Calculated properties

Ge3LiTe4 (space group #38) was studied in r2SCAN+rVV10, where its formation enthalpy equals -0.22 eV/atom.
CoHg11Mg4S16 (space group #121) was studied in r2SCAN+rVV10, where its formation enthalpy equals -0.56 eV/atom.
Fe2O5Ti (space group #15) was studied in r2SCAN+U, where its formation enthalpy equals -2.27 eV/atom. As measured, Fe2O5Ti (pseudobrookite, Cmcm) has a formation enthalpy of -1753.5 kJ/mol (298 K).
Within DFT-r2SCAN, AsIrTe (space group #198) is found to have a formation enthalpy of -0.51 eV/atom.
AlSe3Y (space group #14) was studied in r2SCAN+rVV10, where its formation enthalpy equals -1.54 eV/atom.
Within r2SCANh, Ag8Ga7AlO16 (space group C2/m) is found to have a formation enthalpy of -1.52 eV/atom.
Within DFT-r2SCAN, Li2Sn5Sr3 (space group #127) is found to have a formation enthalpy of -0.59 eV/atom.
Within DFT-r2SCAN, ordered CuIn0.5Ga0.5Se2 (space group #121) is found to have a formation enthalpy of -0.56 eV/atom.
N2Zn3 (space group #206) (NSP calculation) was studied in r2SCAN+rVV10, where its formation enthalpy equals -0.07 eV/atom. Measurements on N2Zn3 (cubic, Ia-3) find a formation enthalpy of -22.6 kJ/mol, or -0.0468 eV/atom (298 K).
Sb3Se6Y (space group #11) was studied in r2SCAN+rVV10, where its formation enthalpy equals -0.75 eV/atom.
Within DFT-r2SCAN, GaOY3 (space group #63) is found to have a formation enthalpy of -1.58 eV/atom.
AuRb3Sn4 (space group #59) was studied in DFT-r2SCAN, where its formation enthalpy equals -0.39 eV/atom.